Relaxed structures from a DFT study of the reaction Zn(CH3)2(g) → ZnCH3* + CH3* (dissociative adsorption; ZnCH3 goes to the P atom and CH3 to the In atom) at two bonded surface atoms (bare In and bare P) on clean InP(111)A-2×2

They can include metastable forms and reference structures, such as a clean host or a free molecule. Learned potentials proposed many of the starting structures, and made any amorphous part.

A slab (C2H15In45P48Zn), relaxed in r2SCAN+rVV10 with the first 33 atoms held:
111
Lattice="14.4172 0 0 7.2086 12.4857 0 0 0 27.5" pbc="T T F"
H 7.209 0 6
H 3.604 2.081 6
H 10.813 2.081 6
H 14.417 4.162 6
H 3.604 6.243 6
H 10.813 6.243 6
H 7.209 8.324 6
H 10.813 10.405 6
H 18.022 10.405 6
P 0 0 7.43
P 7.209 0 7.43
P 3.604 2.081 7.43
P 10.813 2.081 7.43
P 7.209 4.162 7.43
P 14.417 4.162 7.43
P 3.604 6.243 7.43
P 10.813 6.243 7.43
P 7.209 8.324 7.43
P 14.417 8.324 7.43
P 10.813 10.405 7.43
P 18.022 10.405 7.43
In 2.403 0 8.28
In 9.611 0 8.28
In 6.007 2.081 8.28
In 13.216 2.081 8.28
In 2.403 4.162 8.28
In 9.611 4.162 8.28
In 6.007 6.243 8.28
In 13.216 6.243 8.28
In 9.611 8.324 8.28
In 16.82 8.324 8.28
In 6.007 10.405 8.28
In 13.216 10.405 8.28
P 2.461 0.001 10.835
P 9.61 0 10.799
P 5.978 2.03 10.835
P 13.185 2.132 10.834
P 9.669 4.164 10.837
P 16.818 4.164 10.798
P 13.186 6.192 10.836
P 5.98 6.291 10.834
P 9.612 8.324 10.799
P 16.878 8.326 10.834
P 5.981 10.352 10.832
P 13.183 10.453 10.835
In 8.398 2.101 11.631
In 15.607 2.063 11.629
In 4.826 4.161 11.629
In 8.399 6.226 11.636
In 15.607 6.265 11.631
In 12.035 8.321 11.636
In 8.401 10.424 11.631
In 15.603 10.386 11.629
In 19.247 12.483 11.622
In 4.807 -0.001 11.816
In 12.013 4.163 11.818
In 4.807 8.321 11.81
P 8.415 2.074 14.189
P 15.624 2.095 14.183
P 4.791 4.16 14.182
P 15.626 6.239 14.186
P 8.414 6.262 14.192
P 11.997 8.315 14.193
P 8.421 10.394 14.186
P 15.617 10.417 14.184
P 19.216 12.472 14.175
P 4.809 -0.001 14.342
P 12.014 4.163 14.346
P 4.809 8.318 14.333
In 0.004 0 14.997
In 7.204 4.17 15
In 14.412 8.326 15.008
In 7.256 0.004 15.142
In 10.799 2.03 15.107
In 3.582 2.117 15.132
In 14.464 4.168 15.132
In 3.584 6.204 15.135
In 7.249 8.333 15.146
In 10.795 10.365 15.138
In 17.996 10.43 15.119
In 10.783 6.275 15.154
P 0.007 0.002 17.593
P 7.191 4.176 17.592
P 14.411 8.33 17.61
P 7.507 0.019 17.732
P 10.699 1.846 17.698
P 3.445 2.346 17.716
P 14.733 4.186 17.717
P 17.868 5.989 17.719
P 10.654 6.503 17.738
P 7.497 8.347 17.732
P 10.668 10.148 17.723
P 17.849 10.673 17.692
In 2.588 0.001 17.791
In 5.907 1.939 17.796
In 13.168 2.245 17.789
In 9.763 4.165 17.842
In 13.117 6.091 17.8
In 5.911 6.417 17.798
In 16.995 8.329 17.784
In 20.312 10.267 17.816
In 13.13 10.57 17.799
H 8.346 2.676 20.112
H 19.808 12.389 20.085
Zn 10.48 1.304 20.434
H 9.689 3.729 20.593
H 18.469 11.4 20.669
C 9.221 2.748 20.763
C 18.962 12.37 20.779
H 8.863 2.764 21.796
H 19.358 12.436 21.796

A slab (C2H15In45P48Zn), relaxed in r2SCAN+rVV10 with the first 33 atoms held:
111
Lattice="14.4172 0 0 7.2086 12.4857 0 0 0 27.5" pbc="T T F"
H 7.209 0 6
H 3.604 2.081 6
H 10.813 2.081 6
H 14.417 4.162 6
H 3.604 6.243 6
H 10.813 6.243 6
H 7.209 8.324 6
H 10.813 10.405 6
H 18.022 10.405 6
P 0 0 7.43
P 7.209 0 7.43
P 3.604 2.081 7.43
P 10.813 2.081 7.43
P 7.209 4.162 7.43
P 14.417 4.162 7.43
P 3.604 6.243 7.43
P 10.813 6.243 7.43
P 7.209 8.324 7.43
P 14.417 8.324 7.43
P 10.813 10.405 7.43
P 18.022 10.405 7.43
In 2.403 0 8.28
In 9.611 0 8.28
In 6.007 2.081 8.28
In 13.216 2.081 8.28
In 2.403 4.162 8.28
In 9.611 4.162 8.28
In 6.007 6.243 8.28
In 13.216 6.243 8.28
In 9.611 8.324 8.28
In 16.82 8.324 8.28
In 6.007 10.405 8.28
In 13.216 10.405 8.28
P 2.461 0.001 10.836
P 9.61 0 10.799
P 5.977 2.03 10.835
P 13.186 2.132 10.834
P 9.669 4.163 10.837
P 16.818 4.164 10.798
P 13.185 6.192 10.836
P 5.98 6.291 10.834
P 9.612 8.324 10.799
P 16.877 8.325 10.835
P 5.98 10.352 10.832
P 13.184 10.453 10.834
In 1.19 2.062 11.629
In 8.398 2.101 11.631
In 4.826 4.162 11.629
In 8.399 6.225 11.635
In 15.606 6.264 11.631
In 12.035 8.322 11.634
In 8.4 10.424 11.631
In 15.604 10.386 11.629
In 19.247 12.483 11.623
In 4.806 -0.001 11.816
In 12.013 4.162 11.818
In 4.807 8.321 11.81
P 8.413 2.074 14.188
P 15.624 2.094 14.184
P 4.791 4.161 14.183
P 15.624 6.237 14.187
P 8.415 6.26 14.192
P 11.998 8.318 14.19
P 8.419 10.393 14.186
P 15.619 10.417 14.184
P 19.215 12.474 14.176
P 4.809 -0.001 14.342
P 12.013 4.162 14.346
P 4.808 8.318 14.333
In 0.003 -0.001 14.998
In 7.205 4.169 15.003
In 14.412 8.326 15.007
In 7.256 0.003 15.141
In 10.795 2.031 15.109
In 3.582 2.118 15.132
In 14.463 4.166 15.133
In 3.583 6.203 15.135
In 7.249 8.331 15.145
In 10.794 10.365 15.137
In 17.997 10.431 15.12
In 10.786 6.278 15.15
P 0.005 0.003 17.595
P 7.193 4.176 17.595
P 14.412 8.33 17.609
P 7.508 0.016 17.732
P 10.689 1.847 17.698
P 3.447 2.348 17.715
P 14.73 4.181 17.719
P 17.866 5.99 17.719
P 10.658 6.511 17.732
P 7.497 8.344 17.73
P 10.665 10.149 17.722
P 17.852 10.673 17.693
In 2.588 0.004 17.79
In 5.909 1.937 17.795
In 13.16 2.243 17.789
In 9.768 4.174 17.841
In 13.119 6.091 17.798
In 5.91 6.415 17.797
In 16.994 8.329 17.783
In 20.315 10.266 17.814
In 13.128 10.57 17.798
H 12.656 0.012 20.197
H 8.564 3.024 20.214
Zn 10.606 1.511 20.513
H 10.023 3.997 20.527
H 18.42 11.557 20.568
C 9.487 3.075 20.8
C 18.964 12.471 20.818
H 9.197 3.202 21.846
H 19.277 12.41 21.864
